Au₂CuLa₈ in C2/m
functional: r²SCAN
width of the hyperbolic region: 0.00 eV
absorptive part ε_2 of the interband dielectric function averaged from 800 to 2500 nm: 53